TlY2RbSe4 [No. 187] | HSE06 | calculated band gap 2.47 eV
YLaNa2Se4 [No. 10] | r2SCAN-L | calculated band gap 2.22 eV
MnZrSrBaO6 [No. 216], spins parallel | r2SCAN | calculated band gap 2.23 eV
ordered CuCNSe0.5S0.5 [No. 156] | r2SCAN50 | calculated band gap 5.77 eV
GeAt2 [No. 186] | HSE06 | calculated band gap 1.80 eV
Al8Cr [No. 139] | LDA | calculated band gap 0.00 eV
U3Si2Ge2 [No. 139] | HSE06 | calculated band gap 0.00 eV
Cu2Ba2AsSbF2 [No. 99], -2.4% biaxial strain in the (001) plane | PBEsol | calculated band gap 0.00 eV
Mn3Co4Pb [P4/mmm], on the lattice of Mn3Co4Ge | PBEsol | calculated band gap 0.00 eV
WTe3 [No. 63], on the lattice of NbTe3 | HISS+SOC | calculated band gap 0.00 eV
ZrBi [P213] | r2SCAN | calculated band gap 0.00 eV
lithium hexafluorohafnate [No. 162], at 6 GPa | PBEsol | calculated band gap 7.62 eV